DFT results

Crystal  Symmetry  Method  Remark  Result
4H-SiC crystal grown at 2200 °C (anion share 1) with Al incorporated at 10^19.95 cm⁻³  -  VASP (PBEsol with hybrid band edges)  -  log10 of the hole concentration in cm⁻³ 17.56; acceptor ionization energy 0.354 eV; log10 of the compensating charge density in cm⁻³ 17.3; dopant supersaturation -0.329 eV
ErAcAl4  P6/mmm  DFT-r2SCAN  -  atomic volume 23 Å³ per atom
(10-11) CdSb2O6 surface  P-31c  r²SCAN+rVV10  perhaps lowered by a distortion  γ_surf 1.4 J/m2
thallium tetrathiophosphate (Tl3PS4)  I-43m  rev-vdW-DF2  -  E_f -0.4 eV per atom
mercury in a 900 nm film of Ga19In17N36 with a doping density of 1×10^17 cm^-3  -  drift-diffusion with HSE06 capture coefficients and PBE+U band edges corrected to HSE06  -  open-circuit voltage Voc 1.36 V
GaInP2-on-Ga3InAs4 stack (Ga3InAs4 strain +0%, cation-first sequence)  -  DFT-PBEsol  -  magnitude of the barrier strain 1.92 %
Ni7Cd2B7  Pmmn  DFT-r2SCAN  -  atomic volume 10 Å³ per atom
BaNb2O3N  Pmm2  DFT-r2SCAN  -  volumetric mass density 6.23 g/cm³; energy relative to competing phases 236 meV atom⁻¹; E_coh 6.40 eV per atom; total DOS at the Fermi energy 0.17 per eV per atom
(10-11) Zr5Ir3Si surface  P6_3/mcm  DFT-r2SCAN  -  γ_surf 1.6 J/m2
TiC–HfO2–SiO2 heterostructure with 1.8 nm of HfO2, 0.7 nm of SiO2, an oxygen plane hosting 3 C and a contact plane hosting 4 Hf  -  Ours   (PBE)  -  threshold voltage Vth 0.478 V; log10 of the gate leakage current density -4.80 A/cm²; channel carrier density ns 3.18 10¹²/cm²; effective WF 4.68 eV; work of separation (WoS) 8.61 J/m2
Ge (top layer: 60 nm, As 1×10²⁰ cm⁻³, substrate: Ga 1×10¹⁸ cm⁻³, anneal: 0.06 s at 800 °C)  -  VASP (LDA)  -  surface concentration of electrically active dopant 5.68 10¹⁹ cm⁻³
LiTbCl4  I41/a  r²SCAN+rVV10  4f moments left out  net magnetization 0.0 μB per atom
LiYPtSn  F-43m  DFT-r2SCAN  -  volumetric mass density 9.03 g/cm³; energy relative to competing phases -31 meV atom⁻¹; E_coh 4.65 eV per atom
TiN/10 ML AlN/GaN under −2.2% strain with In in channel plane 2  -  Ours   (LDA)  planes in order from the GaN  sheet concentration Ns 19.4 10¹²/cm²; lowest buckling distance among the nitride planes 0.58 angstrom; 2DEG depth 3.48 angstrom; sub-band separation 1.08 eV
NiAuSn2  P-3m1  DFT-r2SCAN  -  volumetric mass density 10.48 g/cm³; energy relative to competing phases -27 meV atom⁻¹; E_coh 3.85 eV per atom; total DOS at the Fermi energy 0.47 per eV per atom
Sb in −3.9% strained Ge(001) in the presence of H (Δμ = −0.22 eV)  -  Ours   (LDA)  -  γ 0.589 J/m2; potential at the clearing threshold -0.653 eV; distance to the nearest phase boundary 0.14 eV; energy of segregation -1.31 eV